amorphous phase of InGaZnO4 (270 K/ps quench), Zn atom (bonded to 4 O and 1 H; to 4 O without the defect; 2.02 Å from the defect) at interstitial H (charge -1; as H on metal; nearest metals Zn at 1.6 Å, Zn at 2.0 Å, In at 2.7 Å, Ga at 2.8 Å and Zn at 3.1 Å)
functional: HSE06 on r²SCAN geometries
remark: such values missed their lab check; a learned potential made the glass; usually not the lowest form at this charge; includes a lasting rearrangement of the glass
quadrupole coupling C_Q of ⁶⁷Zn: -33.0 MHz